{"compound": "amorphous In-Ga-Zn-O (In:Ga:Zn = 1:1:2)", "system": "O atom (bonded to 2 In, 1 Ga and 1 Zn at 1.86 to 2.28 Å), no defects, quench #4", "method": "HSE06 on r2SCAN geometries", "remark": "such values missed their lab check; a learned potential made the glass", "nuclear quadrupole coupling constant C_Q of ¹⁷O [MHz]": -4.26}
{"compound": "decomposition of adsorbed Al(CH3CH(CH2)CH3)3Cl to adsorbed Al(CH3CH(CH2)CH3)3 and adsorbed Cl on NiAl(110) terminated by both Al and Ni", "method": "RPBE//rev-vdW-DF2", "barrier height from the adsorbed reactant to the transition state [eV]": 0.09}
{"compound": "amorphous Al3O3N", "system": "reaction Al-N + H2O → Al-OH + H-N of one molecule with one Al-N bond, at one 1.89 Å bond picked as typical, with the attacked Al bonded to 2 O and 2 N, and the leaving N to 4 Al at angles of 95°, 105° and 127° to the bond, before the molecule comes", "method": "r2SCAN+rVV10", "remark": "a learned potential made the glass", "net atomic charge on the attacked Al (Bader) [e]": 2.44, "Bader charge on the leaving N atom [e]": -2.39}
{"compound": "ferroelectric orthorhombic (Pca2_1) Hf0.5Zr0.5O2 with 1.56% uncompensated oxygen vacancies (per O site)", "system": "cell relaxed to zero stress, single Hf16Zr16O63 SQS, all units switched together via the tetragonal structure", "method": "r2SCAN+rVV10", "remark": "not checked against measurements", "energy barrier to polarisation reversal, ΔEb [meV per formula unit]": 61.1, "relative energy of the reversed state (initial state = 0, dopants not redistributed) [meV per formula unit]": -0.3, "Psp (half the switching charge along c) [μC/cm2]": 54.8}
{"compound": "rupture of the silicon–oxygen bond of the low-k organosilicate model compound Si(CH3)(OH)2-OSiH3 by the combined action of HF and H3O⁺ in an aqueous medium", "system": "microsolvated by 3 additional H2O, c(preassociated etchant) = 1 mol/L, associative path", "method": "LC-ωPBE-D3(BJ)/SMD//B3LYP-D4", "remark": "this method missed its lab check", "ΔGRC relative to isolated reactants (T = 25 °C) [kJ mol⁻¹]": 27.7, "free energy of activation from the separated reactants to the first transition state at 25 °C (Si–F bond formation with 3 hydrogen transfers) [kJ mol⁻¹]": 65.9, "ΔG(INT1, adduct) at 25 °C relative to separated reactants [kJ mol⁻¹]": 29.4, "ΔG of TS2 vs. separated reactants (H transfer, 25 °C) [kJ mol⁻¹]": 51.2, "Gibbs energy ΔG of the 2nd intermediate (addition complex) relative to the infinitely separated reactants at 25 °C [kJ mol⁻¹]": 52.0, "free energy of the product complex with respect to the isolated reactants at 25 °C [kJ mol⁻¹]": 11.0}
{"compound": "F-containing a-SiO2 after O → 2 F exchange at 2.8 O/nm² (rearranged structure)", "system": "1.45 nm² slab cell", "method": "r2SCAN+rVV10", "remark": "one patch of a glass that a learned potential made", "E_vac(modified) − E_vac(unmodified), each relative to the potential deep in the slab [eV]": 0.03}
{"compound": "clean Mo(110)", "system": "reaction W(CO)5* → W(CO)4* + CO* (further dissociation; following W(CO)6 → W(CO)5* + CO*; the grafted W is bonded to four Mo of the surface), in-plane supercell area 1.12 nm²", "method": "r2SCAN+rVV10", "remark": "not checked against measurements; the products lie above the transition state", "ΔE‡ (from an intermediate) [eV]": 0.50, "overall activation energy, largest rise from any state to a later one [eV]": 0.56}
{"compound": "pair of neutral Te and W atoms in vacuum", "system": "lowest-energy electronic state found", "method": "scalar-relativistic r2SCAN", "HOMO energy at 0.9 Å [eV]": -4.71, "HOMO energy at 1 Å [eV]": -4.80, "HOMO energy at 1.1 Å [eV]": -4.87, "HOMO energy at 1.2 Å [eV]": -4.90, "HOMO energy at 1.3 Å [eV]": -4.42, "HOMO energy at 1.4 Å [eV]": -4.45}
{"compound": "Al(CH2CHCH2)(CH3)2(ads) on CoAl(110) with Al/Co termination", "method": "r2SCAN+rVV10//rev-vdW-DF2", "remark": "the same calculation in rev-vdW-DF2 missed its lab check on binding energies; a bond is so stretched that an adsorbate may be little more than its pieces; some starts fell apart, so it may be short-lived; the slab's lower magnetic state isn't used", "harmonic-oscillator adsorption free energy at 10 Pa, 200 °C [eV]": -1.56, "harmonic-oscillator adsorption free energy at 10 Pa, 300 °C [eV]": -1.27, "harmonic-oscillator adsorption free energy at 10 Pa, 400 °C [eV]": -0.99}
{"compound": "IGZO", "space_group": "P2/m, no. 10", "system": "pair made of an In monovacancy and N on the O site (VIn–NO), Ga and Zn ordered in rows, charge +2, on the In site with 6 O at 2.15 to 2.21 Å and the O site with 1 Ga at 1.94 Å and 3 In at 2.21 to 2.23 Å, atom: In with 6 O at 2.10 to 2.45 Å, 2.3 Å from the defect", "method": "r2SCAN ΔSCF", "remark": "such values missed their lab check, which had only other elements", "ΔEB(In 3d) relative to the same site in the perfect lattice [eV]": 1.20, "In 3d binding energy minus its site-averaged value in the defect-free lattice [eV]": 1.17, "initial-state term of ΔEB(In 3d) (defective minus perfect crystal, same site) [eV]": 1.27, "ΔEB(In 3d) due to final-state effects (vs. the same site in the pristine host) [eV]": -0.07}
{"compound": "Si(100)-(2×1), with one F on each dimer atom", "system": "C atom (in C4H10Ga; bonded to 3 H and C; one of 2 alike) of reacted GaEt3 (split into C4H10FGa (with F from the slab, with no bond to the surface) and C2H5 (on Si)), coverage 0.85 per nm²", "method": "PBEsol ΔSCF on r2SCAN+rVV10 geometries", "remark": "not checked against measurements; other products may be lower", "carbon 1s core-electron binding energy shift (ΔCEBE) relative to the C site bonded to 3 H and one C in gaseous Ga(C2H5)3 [eV]": 0.17}
{"compound": "amorphous In-Zn oxide (In:Zn = 2:1)", "system": "Zn atom (bonded to 4 O; 3.98 Å from the defect) at an O vacancy (charge +2; the missing O was bonded to 3 In and 1 Zn; nearest metals In at 2.1 Å, In at 2.2 Å, Zn at 2.3 Å, In at 2.7 Å and Zn at 3.2 Å)", "method": "r²SCAN", "remark": "not checked against measurements; a learned potential made the glass; includes a lasting rearrangement of the glass; without the cell's charged background, about 0.2 eV higher per unit of positive charge; with the core hole its sign may differ", "initial-state contribution to the Zn 1s binding energy shift from the average over Zn atoms in the defect-free film [eV]": -0.01, "change in the atom's initial-state Zn 1s binding energy on introducing the defect [eV]": 0.08}